Simulation summary

Ga–P oxidation by H₂O₂(aq) in GaP modeled as the GaCl₂(H₂O)-PH₂ cluster, 3 extra explicit H2O, [etchant] = 1 M, multistep oxidation, not the lowest path found by ωB97M-V/SMD//B3LYP-D4 (remark: this method missed its lab check; probably too high, as this functional overestimates saddles with a long O-O bond; the metal has fewer neighbors than in many solids, so may react far more easily than its film; the metal may hold too few waters; ωB97M-V's barriers on metals are below measured ones) → free energy of activation ΔG_act (25 °C, max. rise from reactants or any prior minimum) 113.1 kJ/mol
the aqueous cleavage of the Ge-Si bond of GeH(GeH3)2-SiH3 (a cluster model of SiGe) by HF2⁻, 3 further explicit waters, etchant at 1 mol/L, an alternative to the lowest path found, direct path with no adduct by PBE0-D3(BJ)/SMD//B3LYP-D4 (remark: this method missed its lab check; ωB97M-V's barriers for Ge and SiGe are far above those from measured etch rates) → free energy of activation ΔG_act (25 °C, max. rise from reactants or any prior minimum) 188.2 kJ/mol
aqueous hydrolysis of the silicon model compound SiH₂(OH)-SiH₃ at the Si-Si bond, alt. to lowest path found, associative mechanism, pure H₂O, 3 additional explicit H₂O by ωB97M-V/C-PCM//B3LYP-D4 (remark: this method missed its lab check) → free energy of activation ΔG_act (25 °C, max. rise from reactants or any prior minimum) 116.5 kJ/mol
the aqueous oxidation of the Ge-Si bond of GeH(GeH3)2-SiH3 (a cluster model of SiGe) by H2O2, 3 further explicit waters, etchant at 1 mol/L, an alternative to the lowest path found, one-step oxidation by PBE0-D3(BJ)/SMD//B3LYP-D4 (remark: this method missed its lab check; ωB97M-V's barriers for Ge and SiGe are far above those from measured etch rates) → free energy of activation ΔG_act (25 °C, max. rise from reactants or any prior minimum) 117.1 kJ/mol
aqueous-phase oxidation of the silicon–germanium bond in SiH₂(GeH₃)-GeH₃ (a model cluster for SiGe) using H₂O₂ as the oxidant along with HF, 3 extra explicit H2O, preassociated etchant at 1 mol/L, concerted oxidation by ωB97M-V/C-PCM//B3LYP-D4 (remark: this method missed its lab check; ωB97M-V's barriers for Ge and SiGe are far above those from measured etch rates) → free energy of activation ΔG_act (25 °C, max. rise from reactants or any prior minimum) 140.2 kJ/mol, log10 of the pseudo-first-order Eyring rate constant per bond in s⁻¹ at 25 °C and 1 mol/L preassociated etchant -11.8
the aqueous cleavage of the Si-O bond of SiF3-OB(OH)3⁻ (a cluster model of borosilicate glass) by water, 3 further explicit waters, in pure water, associative path by r2SCAN-D4/SMD//B3LYP-D4 (remark: this method missed its lab check; rough, as its top isn't a saddle) → free energy of activation ΔG_act (25 °C, max. rise from reactants or any prior minimum) 24.1 kJ/mol, base-10 logarithm of the per-bond Eyring rate (s⁻¹) in neat water at 25 °C 8.6
aqueous oxidation of the Ge-Ge bond of GeH2(GeH3)-GeH3 (a cluster model of germanium) by H2O2 with HF, 3 extra explicit H2O, preassociated etchant at 1 mol/L, concerted oxidation by ωB97M-V/C-PCM//B3LYP-D4 (remark: this method missed its lab check; B3LYP-D4 and ωB97M-V disagree, so the saddle may be misplaced; probably too high, as this functional overestimates saddles with a long O-O bond; ωB97M-V's barriers for Ge and SiGe are far above those from measured etch rates) → free energy of activation ΔG_act (25 °C, max. rise from reactants or any prior minimum) 178.4 kJ/mol, log10 of the pseudo-first-order Eyring rate constant per bond in s⁻¹ at 25 °C and 1 mol/L preassociated etchant -18.5
hydrolysis of the B–N bond in the SiBN cluster model B(OH)₂-NHSiH₃ by H2O in aqueous solution, alt. to lowest path found, associative mechanism, pure H₂O, 3 additional explicit H₂O by ωB97M-V/SMD//B3LYP-D4 (remark: this method missed its lab check) → free energy of activation ΔG_act (25 °C, max. rise from reactants or any prior minimum) 87.6 kJ/mol
reaction of Si(NH₂)F₂-NH₂ (SiN cluster model) with liquid water to break the Si-N bond, pure water, 3 explicit water molecules added, via the associative pathway by r2SCAN-D4/SMD//B3LYP-D4 (remark: this method missed its lab check; ωB97M-V's Si-N barriers are far below those from measured etch rates) → free energy of activation ΔG_act (25 °C, max. rise from reactants or any prior minimum) 27.6 kJ/mol, base-10 logarithm of the per-bond Eyring rate (s⁻¹) in neat water at 25 °C 8.0
SiGe oxide etching by OH⁻(aq) (cluster Ge(OH)₃-OSiH₃, Ge-O bond broken), explicit solvation by 3 further H2O, 1 mol dm⁻³ etchant, by an associative mechanism by DLPNO-CCSD(T)/CBS//B3LYP-D4 plus ωB97M-V/SMD solvation (remark: this method missed its lab check) → free energy of activation ΔG_act (25 °C, max. rise from reactants or any prior minimum) 38.7 kJ/mol, log10 of the pseudo-first-order Eyring rate constant per bond in s⁻¹ at 25 °C and 1 mol/L etchant 6.0
the aqueous cleavage of the Si-N bond of Si(NH2)3-NHCH3 (a cluster model of SiCN) by HF, 3 further explicit waters, etchant at 1 mol/L, associative path by ωB97M-V/SMD//B3LYP-D4 (remark: this method missed its lab check; ωB97M-V's Si-N barriers are far below those from measured etch rates) → free energy of activation ΔG_act (25 °C, max. rise from reactants or any prior minimum) 22.8 kJ/mol, log10 of the pseudo-first-order Eyring rate constant per bond in s⁻¹ at 25 °C and 1 mol/L etchant 8.8
aqueous-phase rupture of the Si–O linkage in SiF₃-OSiH₃, a cluster mimicking SiO₂, by a pair of HF molecules, reactants plus 3 explicit H2O, preformed etchant complex conc. 1 M, associative mechanism by DLPNO-CCSD(T)/CBS//B3LYP-D4 plus ωB97M-V/SMD solvation (remark: this method missed its lab check) → free energy of activation ΔG_act (25 °C, max. rise from reactants or any prior minimum) 42.3 kJ/mol, log10 of the pseudo-first-order Eyring rate constant per bond in s⁻¹ at 25 °C and 1 mol/L preassociated etchant 5.4
aqueous oxidation of the Si-Si bond of Si(GeH3)2(OH)-SiH3 (a cluster model of SiGe) by HO2⁻, reactants plus 3 explicit H2O, etchant conc. 1 M, multistep oxidative route by ωB97M-V/SMD//B3LYP-D4 (remark: this method missed its lab check) → free energy of activation ΔG_act (25 °C, max. rise from reactants or any prior minimum) 44.8 kJ/mol, log10 of the pseudo-first-order Eyring rate constant per bond in s⁻¹ at 25 °C and 1 mol/L etchant 4.9, dilute-limit log k at 25 °C (k = second-order Eyring rate constant per bond in M⁻¹ s⁻¹) 7.8
reaction of H₃PO₄ with YCl₂(H₂O)–OY(OH)₂(H₂O) (model compound for Y₂O₃) that cleaves the Y–O linkage in aqueous solution, pathway with the entering group first bound to the metal, at 1 M etchant with 3 more explicit waters by ωB97M-V/C-PCM//B3LYP-D4 (remark: this method missed its lab check; the metal has fewer neighbors than in many solids, so may react far more easily than its film; the metal may hold too few waters; ωB97M-V's barriers on metals are below measured ones; forms with a further bridge, which can be much lower, were left out) → free energy of activation ΔG_act (25 °C, max. rise from reactants or any prior minimum) 53.6 kJ/mol, log10 of the pseudo-first-order Eyring rate constant per bond in s⁻¹ at 25 °C and 1 mol/L etchant 3.4
F⁻-induced Si–N bond scission in Si(OH)₃-NH₂ (a cluster representing silicon nitride) in water, no further explicit waters, etchant at 1 mol/L, associative path by ωB97M-V/SMD//B3LYP-D4 (remark: this method missed its lab check; with so few waters the separated reactants lie too high, so the etchant seems too reactive; ωB97M-V's Si-N barriers are far below those from measured etch rates) → free energy of activation ΔG_act (25 °C, max. rise from reactants or any prior minimum) 53.3 kJ/mol, log10 of the pseudo-first-order Eyring rate constant per bond in s⁻¹ at 25 °C and 1 mol/L etchant 3.5, dilute-limit log k at 25 °C (k = second-order Eyring rate constant per bond in M⁻¹ s⁻¹) 8.9
aqueous oxidation of the Si-Si bond of Si(SiH3)(PH2)(OH)-SiH3 (a cluster model of silicon with phosphorus) by peracetic acid, reactants plus 3 explicit H2O, etchant conc. 1 M, multistep oxidative route by ωB97M-V/SMD//B3LYP-D4 (remark: this method missed its lab check) → free energy of activation ΔG_act (25 °C, max. rise from reactants or any prior minimum) 88.5 kJ/mol, log10 of the pseudo-first-order Eyring rate constant per bond in s⁻¹ at 25 °C and 1 mol/L etchant -2.7, dilute-limit log k at 25 °C (k = second-order Eyring rate constant per bond in M⁻¹ s⁻¹) -2.7